Simulation summary

According to PBE0, monoclinic In2B3N5 (C2, no. 5) has a theoretical E_g of 4.0 eV. According to HSE, tetragonal GaSb (I4mm, no. 107) (at 1.5 GPa) has a theoretical E_g of 0.0 eV. As measured, GaSb (cubic, F-43m) at ambient pressure has a band gap of 0.7 eV (300 K). At the r2SCAN+rVV10 level, trigonal ordered NbMoS0.5Se3.5 (P3m1, no. 156) shows a theoretical E_g of 0.0 eV. According to GW (G0W0 from PBE), tetragonal HfPbO4 (P-4m2, no. 115) (at 5 GPa) has a theoretical E_g of 1.0 eV.